Ba3TaP3O (Pnma); r2SCAN+rVV10; average Bader volume of Ba: 28.9 Å3; average Bader volume of Ta: 16.6 Å3; average Bader volume of P: 40.2 Å3; average Bader volume of O: 16.4 Å3
Mg2Ni2In3 (C2/m); r2SCAN meta-GGA; average Bader volume of Mg: 7.3 Å3; average Bader volume of Ni: 21.6 Å3; average Bader volume of In: 24.3 Å3
C4H6CoN14 (P-1, No. 2); r2SCAN+rVV10; average Bader volume of Co: 9.2 Å3; average Bader volume of C: 8.0 Å3; average Bader volume of N: 12.4 Å3; average Bader volume of H: 5.2 Å3
Zn11Eu (I4_1/amd, No. 141); r2SCAN meta-GGA; average Bader volume of Eu: 19.8 Å3; average Bader volume of Zn: 15.2 Å3
HfInAg3Te4 (P-43m, No. 215); r2SCAN+rVV10; average Bader volume of Ag: 26.5 Å3; average Bader volume of In: 34.5 Å3; average Bader volume of Hf: 16.9 Å3; average Bader volume of Te: 43.5 Å3
AuPdCaSi2 (I-4m2, No. 119); r2SCAN meta-GGA; average Bader volume of Ca: 13.3 Å3; average Bader volume of Pd: 20.1 Å3; average Bader volume of Au: 23.3 Å3; average Bader volume of Si: 16.7 Å3
Tl2SeCl2F4 (I4/mmm, No. 139); r2SCAN meta-GGA; average Bader volume of Tl: 30.0 Å3; average Bader volume of Se: 10.6 Å3; average Bader volume of Cl: 27.7 Å3; average Bader volume of F: 15.3 Å3
Ga2Pd5 (Pnma, No. 62); r2SCAN meta-GGA; average Bader volume of Pd: 15.9 Å3; average Bader volume of Ga: 11.5 Å3
PdSbO4 (Cmmm, No. 65); r2SCAN meta-GGA; average Bader volume of Pd: 11.9 Å3; average Bader volume of Sb: 9.7 Å3; average Bader volume of O: 12.0 Å3
Pd5Ca2Si3 (Ibam, No. 72); r2SCAN meta-GGA; average Bader volume of Ca: 13.4 Å3; average Bader volume of Pd: 21.8 Å3; average Bader volume of Si: 14.7 Å3
Au6RbCs5 (Immm, No. 71); r2SCAN meta-GGA; average Bader volume of Cs: 35.8 Å3; average Bader volume of Rb: 27.9 Å3; average Bader volume of Au: 42.2 Å3
SnYb2Ge2 (P4/mbm, No. 127); r2SCAN meta-GGA; average Bader volume of Yb: 17.1 Å3; average Bader volume of Sn: 30.0 Å3; average Bader volume of Ge: 25.9 Å3
Al2CaSe2S2 (Cccm, No. 66); r2SCAN meta-GGA; average Bader volume of Ca: 14.9 Å3; average Bader volume of Al: 5.5 Å3; average Bader volume of Se: 36.4 Å3; average Bader volume of S: 32.8 Å3
PaScBa2O6 (Fm-3m, No. 225); r2SCAN meta-GGA; average Bader volume of Ba: 23.5 Å3; average Bader volume of Sc: 8.3 Å3; average Bader volume of Pa: 14.9 Å3; average Bader volume of O: 14.4 Å3
SnIn6Ag (P-1, No. 2); r2SCAN meta-GGA; average Bader volume of Ag: 22.9 Å3; average Bader volume of In: 27.7 Å3; average Bader volume of Sn: 29.9 Å3
CuNi8Ca3 (R-3m, No. 166); r2SCAN meta-GGA; average Bader volume of Ca: 12.5 Å3; average Bader volume of Ni: 14.8 Å3; average Bader volume of Cu: 16.3 Å3
Ga3Ni8Mn4Ge (R-3m, No. 166); r2SCAN meta-GGA; average Bader volume of Mn: 10.5 Å3; average Bader volume of Ni: 12.4 Å3; average Bader volume of Ga: 12.3 Å3; average Bader volume of Ge: 14.1 Å3
Ag3CuCa6 (P2_1/m, No. 11); r2SCAN meta-GGA; average Bader volume of Ca: 18.9 Å3; average Bader volume of Cu: 39.8 Å3; average Bader volume of Ag: 48.4 Å3
HfRhIrAl (F-43m); r2SCAN meta-GGA; average Bader volume of Hf: 11.7 Å3; average Bader volume of Rh: 19.5 Å3; average Bader volume of Ir: 24.4 Å3; average Bader volume of Al: 6.5 Å3
ZnIn5S8 (F-43m); r2SCAN meta-GGA; average Bader volume of Zn: 14.9 Å3; average Bader volume of In: 16.5 Å3; average Bader volume of S: 27.6 Å3
Sc2Gd2BaO7 (P4_2/mnm, No. 136); r2SCAN meta-GGA; average Bader volume of Ba: 22.6 Å3; average Bader volume of Gd: 14.9 Å3; average Bader volume of Sc: 8.1 Å3; average Bader volume of O: 14.0 Å3
C4H10N2O2 (Pnma, No. 62); r2SCAN+rVV10; average Bader volume of C: 7.9 Å3; average Bader volume of H: 5.1 Å3; average Bader volume of O: 17.5 Å3; average Bader volume of N: 17.8 Å3
Au4Ir3RhLa8 (R-3m, No. 166); r2SCAN meta-GGA; average Bader volume of La: 22.7 Å3; average Bader volume of Rh: 30.2 Å3; average Bader volume of Ir: 31.9 Å3; average Bader volume of Au: 34.8 Å3
AlNaSeS (I2_12_12_1, No. 24); r2SCAN meta-GGA; average Bader volume of Na: 10.4 Å3; average Bader volume of Al: 5.7 Å3; average Bader volume of Se: 42.9 Å3; average Bader volume of S: 37.9 Å3